Compound, Space group, Functional, Result, lab value
HI3O8, P21/c, r2SCAN+rVV10, slope of Eg versus pressure -47.7 meV/GPa; computed band-gap deformation potential dE_g/d ln V 1.53 eV; computed logarithmic volume derivative of the minimum direct bandgap 1.31 eV; B 32.0 GPa, -
monoclinic MgGa2O4, "Cm, No. 8", r2SCAN, slope of Eg versus pressure 41.7 meV/GPa; computed band-gap deformation potential dE_g/d ln V -8.04 eV; computed logarithmic volume derivative of the minimum direct bandgap -8.00 eV; B 193 GPa, "MgGa2O4 (spinel, Fd-3m): bulk modulus = 192 GPa (derived from measured elastic constants)"
triclinic C8H24Cl2CuN4O8, "P-1, No. 2", r2SCAN+rVV10, slope of Eg versus pressure -12.8 meV/GPa; computed band-gap deformation potential dE_g/d ln V 0.18 eV; computed logarithmic volume derivative of the minimum direct bandgap -1.29 eV; B 14.4 GPa, -
tetragonal BaMg2V2O8, "I41/acd, No. 142", r2SCAN, slope of Eg versus pressure 14.4 meV/GPa; computed band-gap deformation potential dE_g/d ln V -1.34 eV; computed logarithmic volume derivative of the minimum direct bandgap -1.64 eV; B 92.8 GPa, -
cubic VIrGe, "F-43m, No. 216", r2SCAN, slope of Eg versus pressure -2.9 meV/GPa; computed band-gap deformation potential dE_g/d ln V 0.59 eV; computed logarithmic volume derivative of the minimum direct bandgap -1.04 eV; B 205 GPa, -
monoclinic Sr7Mn4O13, "P21/c, No. 14", r2SCAN+U, slope of Eg versus pressure 9.9 meV/GPa; computed band-gap deformation potential dE_g/d ln V -0.88 eV; computed logarithmic volume derivative of the minimum direct bandgap -0.85 eV; d ln M/d ln V 0.22; B 89.3 GPa, -
Rb2K3IrO6, C2/m, r2SCAN, slope of Eg versus pressure -5.9 meV/GPa; computed band-gap deformation potential dE_g/d ln V 0.21 eV; computed logarithmic volume derivative of the minimum direct bandgap 0.17 eV; d ln M/d ln V 0.08; B 35.6 GPa, -
tetragonal Zr3GeO8, "I-42m, No. 121", r2SCAN, slope of Eg versus pressure 8.2 meV/GPa; computed band-gap deformation potential dE_g/d ln V -1.77 eV; computed logarithmic volume derivative of the minimum direct bandgap -3.28 eV; B 217 GPa, -
monoclinic CaSeO4·2H2O, "C2/c, No. 15", r2SCAN+rVV10, slope of Eg versus pressure -13.7 meV/GPa; computed band-gap deformation potential dE_g/d ln V 0.61 eV; computed logarithmic volume derivative of the minimum direct bandgap 0.63 eV; B 44.8 GPa, -
Cu2ZnO4, I41/a, r2SCAN, slope of Eg versus pressure 6.7 meV/GPa; computed band-gap deformation potential dE_g/d ln V -1.04 eV; computed logarithmic volume derivative of the minimum direct bandgap -0.33 eV; B 155 GPa, -
elpasolite Cs2NaYF6, "Fm-3m, No. 225", r2SCAN, slope of Eg versus pressure 169 meV/GPa; computed band-gap deformation potential dE_g/d ln V -6.46 eV; computed logarithmic volume derivative of the minimum direct bandgap -6.46 eV; B 38.2 GPa, -
Co2(OH)3Br, C2/m, r2SCAN+U, slope of Eg versus pressure -21.9 meV/GPa; computed band-gap deformation potential dE_g/d ln V 1.35 eV; computed logarithmic volume derivative of the minimum direct bandgap 1.28 eV; d ln M/d ln V 0.03; B 61.5 GPa, -
orthorhombic Sr2ZnHfS5, "Cmc21, No. 36", r2SCAN, slope of Eg versus pressure -53.5 meV/GPa; computed band-gap deformation potential dE_g/d ln V 2.74 eV; computed logarithmic volume derivative of the minimum direct bandgap 2.48 eV; B 51.3 GPa, -
monoclinic Cs5RbI6, "C2/m, No. 12", r2SCAN+rVV10, slope of Eg versus pressure 198 meV/GPa; computed band-gap deformation potential dE_g/d ln V -2.24 eV; computed logarithmic volume derivative of the minimum direct bandgap -2.24 eV; B 11.3 GPa, -
monoclinic Sr2AsH, "P21/c, No. 14", r2SCAN+rVV10, slope of Eg versus pressure -23.3 meV/GPa; computed band-gap deformation potential dE_g/d ln V 0.85 eV; computed logarithmic volume derivative of the minimum direct bandgap 1.57 eV; B 36.3 GPa, -
tetragonal K2SnCl6, -, r2SCAN+rVV10, slope of Eg versus pressure -45.4 meV/GPa; computed band-gap deformation potential dE_g/d ln V 0.85 eV; computed logarithmic volume derivative of the minimum direct bandgap 0.85 eV; B 18.6 GPa, K2SnCl6 (Fm-3m): bulk modulus = 14.3 GPa
monoclinic Zn3GeTe2F6, "C2, No. 5", r2SCAN, slope of Eg versus pressure 90.1 meV/GPa; computed band-gap deformation potential dE_g/d ln V -3.66 eV; computed logarithmic volume derivative of the minimum direct bandgap -3.63 eV; B 40.6 GPa, -
Y3ZrO6, R-3, r2SCAN, slope of Eg versus pressure -5.0 meV/GPa; computed band-gap deformation potential dE_g/d ln V 0.76 eV; computed logarithmic volume derivative of the minimum direct bandgap -0.19 eV; B 153 GPa, -
C7H6N2, P21, r2SCAN+rVV10, slope of Eg versus pressure -99.7 meV/GPa; computed band-gap deformation potential dE_g/d ln V 1.25 eV; computed logarithmic volume derivative of the minimum direct bandgap 0.84 eV; B 12.6 GPa, -
AgMgRuF6, P-31c, r2SCAN, slope of Eg versus pressure -31.4 meV/GPa; computed band-gap deformation potential dE_g/d ln V 1.61 eV; computed logarithmic volume derivative of the minimum direct bandgap 1.61 eV; d ln M/d ln V 0.08; B 51.3 GPa, -
tetragonal La2Zr2O5Te2, "I4/mmm, No. 139", r2SCAN+rVV10, slope of Eg versus pressure -48.6 meV/GPa; computed band-gap deformation potential dE_g/d ln V 2.39 eV; computed logarithmic volume derivative of the minimum direct bandgap 2.39 eV; B 49.2 GPa, -
Ba3CaSn2, Ibam, r2SCAN, slope of Eg versus pressure -141 meV/GPa; computed band-gap deformation potential dE_g/d ln V 2.53 eV; computed logarithmic volume derivative of the minimum direct bandgap 2.53 eV; B 18.0 GPa, -
monoclinic Cu2Mg2(PO4)2(OH)2·5H2O, "C2/c, No. 15", r2SCAN+rVV10, slope of Eg versus pressure 19.8 meV/GPa; computed band-gap deformation potential dE_g/d ln V -1.44 eV; computed logarithmic volume derivative of the minimum direct bandgap -1.44 eV; d ln M/d ln V 0.05; B 72.7 GPa, -
AsN, C2/m, r2SCAN+rVV10, slope of Eg versus pressure -53.2 meV/GPa; computed band-gap deformation potential dE_g/d ln V 0.50 eV; computed logarithmic volume derivative of the minimum direct bandgap -0.01 eV; B 9.5 GPa, -
monoclinic Sr2La2MgMnO8, "C2/m, No. 12", r2SCAN+U, slope of Eg versus pressure 18.6 meV/GPa; computed band-gap deformation potential dE_g/d ln V -2.63 eV; computed logarithmic volume derivative of the minimum direct bandgap -2.65 eV; d ln M/d ln V 0.43; B 141 GPa, -
cubic K4Mg3MnF12, "Im-3m, No. 229", r2SCAN+U, slope of Eg versus pressure 6.5 meV/GPa; computed band-gap deformation potential dE_g/d ln V -0.49 eV; d ln M/d ln V 0.00; B 76.1 GPa, -
monoclinic AgCuP2S6, "C2/c, No. 15", r2SCAN, slope of Eg versus pressure -0.7 meV/GPa; computed band-gap deformation potential dE_g/d ln V 0.02 eV; computed logarithmic volume derivative of the minimum direct bandgap 0.28 eV; B 32.4 GPa, -
monoclinic BiSb3Se6, "P21/m, No. 11", r2SCAN+rVV10, slope of Eg versus pressure -10.5 meV/GPa; computed band-gap deformation potential dE_g/d ln V 0.29 eV; B 27.8 GPa, -
tetragonal BiGaAlSe4, "P4/nnc, No. 126", r2SCAN+rVV10, slope of Eg versus pressure -48.9 meV/GPa; computed band-gap deformation potential dE_g/d ln V 1.21 eV; computed logarithmic volume derivative of the minimum direct bandgap 0.62 eV; B 24.8 GPa, -
monoclinic Sr2InOsO6, "P21/c, No. 14", r2SCAN, slope of Eg versus pressure 6.7 meV/GPa; computed band-gap deformation potential dE_g/d ln V -1.09 eV; d ln M/d ln V 0.08; B 163 GPa, -
rhombohedral Y3BiRu4O14, "R-3m, No. 166", r2SCAN, slope of Eg versus pressure -1.7 meV/GPa; computed band-gap deformation potential dE_g/d ln V 0.34 eV; computed logarithmic volume derivative of the minimum direct bandgap -0.10 eV; d ln M/d ln V 0.53; B 201 GPa, -
anti-K2NiF4-type Ba4As2O, -, r2SCAN+rVV10, slope of Eg versus pressure -36.2 meV/GPa; computed band-gap deformation potential dE_g/d ln V 1.60 eV; computed logarithmic volume derivative of the minimum direct bandgap 1.60 eV; B 44.2 GPa, -